Simulation summary

Calculations on an O atom (neighbours Ga at 1.86 Å (which has 4 O), Zn at 1.94 Å (4 O), In at 2.21 Å (6 O)) in amorphous InGaZnO4 of low density (5.24 g/cm³) (defect-free, quenched sample 5, 1 eV broadening, energy scale calibrated to ZnO's measured peak) with r2SCAN with half a core hole (remark: such values missed their lab check; a learned potential made the glass) yield an onset of the O K-edge absorption (where the cross-section reaches 0.25 Mb) of 531.68 eV, a centroid of the O K-edge absorption (over 528 to 548 eV) of 538.69 eV, a peak energy of the O K-edge absorption (1st of 5 peaks) of 533.6 eV, a peak energy of the O K-edge absorption (2nd of 5 peaks) of 535.8 eV, a peak energy of the O K-edge absorption (3rd of 5 peaks) of 537.7 eV and a peak energy of the O K-edge absorption (4th of 5 peaks) of 539.9 eV.